DFT results

Crystal, Symmetry, Case, Functional, Remark, Substitution energy [eV]
Ir₇Sc₄Si₆, Im3̄m, "substitutional hafnium impurity at the scandium site (HfSc), site fraction 1/8", PET-OMAD-S (machine-learned potential), -, 0.14
Hf₄S₇Se, P3m1, "substitutional chlorine impurity at the sulfur site (ClS) (site 2 of 3), site fraction 1/21", PBE+D3(BJ), -, -0.08
WMoTe4, P-3m1, "Sb substituting for Te (site 3 of 4), 1 in 24", r2SCAN, doubtful: it includes the strain energy of another functional's geometry, 1.23
zinc-blende GaN, F-43m, "As substituting for N, 1 in 27", PET-OMat-S (machine-learned potential), -, 3.26
Ga₃InAs₂Sb₂, P3m1, "substitutional beryllium impurity at the gallium site (BeGa) (site 3 of 3), biaxial ε∥ = +1.6% on (0001), doping level 1/12", r2SCAN, doubtful, 0.98
MgCdSn2O6, R3, "In substituting for Cd, 1 in 4", PBEsol, -, -0.16
cubic strontium disilicide, -, "substitutional germanium impurity at the silicon site (GeSi), site fraction 1/16", PBE+D3(BJ), doubtful: it includes the strain energy of another functional's geometry, -0.04
TiHfSi₂, P2₁/m, "substitutional antimony impurity at the silicon site (SbSi) (next to 4 Hf, 2 Si and 3 Ti), site fraction 1/16", PBE, -, 2.08
L12 Pt3In, Pm-3m, "Cd substituting for In, 1 in 8", optB88-vdW, doubtful: it includes the strain energy of another functional's geometry, 0.69
InScSi₂O₇, C2, "substitutional cadmium impurity at the indium site (CdIn), site fraction 1/4", PBE, doubtful: it includes the strain energy of another functional's geometry, 2.63
MoWO₆, P4cc, "substitutional vanadium impurity at the molybdenum site, site fraction 1/4", r2SCAN+SOC, -, 1.11
Ru₅NbTi₄, P4/m, "substitutional molybdenum impurity at the titanium site (MoTi), site fraction 1/12", PBEsol, -, 2.33
WSSe, P3m1, "substitutional phosphorus impurity at the sulfur site (PS) (site 1 of 4), site fraction 1/16", PBE+D3(BJ), -, 1.64
LiC, Immm, "substitutional magnesium impurity at the lithium site (MgLi), biaxial ε∥ = -1% on (001), doping level 1/32", PBE, -, 1.20
CdNa₂SiO₄, C222₁, "substitutional gallium impurity at the silicon site (GaSi), site fraction 1/4", SevenNet-0 (machine-learned potential), -, 5.12
Al₂Ga₄As₅Sb, Pm, "substitutional germanium impurity at the antimony site (GeSb), site fraction 1/4", PBEsol, doubtful, 0.53
MoZrS₄, P6̄m2, "substitutional bromine impurity at the sulfur site (BrS) (next to 3 Mo), site fraction 1/16", LDA, doubtful: it includes the strain energy of another functional's geometry, 0.60
NbTaLi₂O₆, R3, "substitutional arsenic impurity at the oxygen site (AsO) (site 1 of 2), site fraction 1/24", SevenNet-0 (machine-learned potential), -, 5.38
Ga₃As₂Sb, I4̄m2, "substitutional zinc impurity at the gallium site (ZnGa) (next to 4 As), site fraction 1/15", PBE, -, 0.48
zinc thiogallate (ZnGa₂S₄), -, "substitutional indium impurity at the zinc site (InZn) in a sheet, site fraction 1/4", r2SCAN+D4, doubtful: it includes the strain energy of another functional's geometry, 0.93
Al₄CuPt, I422, "substitutional silver impurity at the platinum site (AgPt), site fraction 1/4", PBEsol, -, 2.35
NiCoSi₄, R3̄m, "substitutional aluminum impurity at the silicon site (AlSi) (10-fold site), site fraction 1/16", PBEsol, -, 0.07
WGeSi, P4/nmm, "substitutional arsenic impurity at the silicon site (AsSi), site fraction 1/8", PBEsol, -, 1.05
γ-germanium nitride, Fd3̄m, "substitutional scandium impurity at the germanium site (ScGe) (6-fold site), site fraction 1/12", PET-OMat-S (machine-learned potential), -, -1.58